First-principles data

Calculations on Hf on In's site next to interstitial F in bixbyite In2O3 in Ia-3 (charge +1, spin 1/2, on the In site with 6 O at a mean 2.19 Å, about C1 symmetry, nucleus: In with 6 O at 2.09 to 2.23 Å, 2.13 Å from the atom with the most spin) with PBEsol on HSE06 geometries (remark: a lower, rearranged state exists) yield a NQCC of ¹¹⁵In of 129 MHz and a spin-up minus spin-down electron count in the atom's Voronoi cell of -0.004 electrons.